Computed values

We ran hybrid DFT (HSE06) on the (11-20) surface of CuGePS (R3m) (9.3 Å film) and found that its calculated lowest direct band-gap energy E_dir is 1.195 eV.
When AlCd2AgSe4 (I-42m, tetragonal) is calculated with hybrid DFT (HSE06), the calculated lowest direct band-gap energy E_dir is 1.810 eV.
When PbSnSSe (R3m) is calculated with hybrid DFT (HSE06), the calculated lowest direct band-gap energy E_dir is 0.417 eV.
We ran r2SCAN+D4+SOC on ordered Cs0.5K0.5ZnAs (P-3m1, trigonal) and found that its calculated lowest direct band-gap energy E_dir is 0.653 eV.